Formula, Case, Functional, Remark, net areal density of Ru atoms added per cycle at 300 °C [atoms/nm²]
"two-step thermal ALD of Ru on Ru(0001), with a ruthenocene dose followed by an O2 dose", "doses: 10 Pa for 2 s then 100 Pa for 10 s, with 5 s purges", a mean-field microkinetic model on rev-vdW-DF2 (worse than guessing on published processes), "this model missed its lab check; the model has no sink for the precursor's carbon, so any that stays limits growth; self-limited growth, with solid RuO2 favoured", 1.9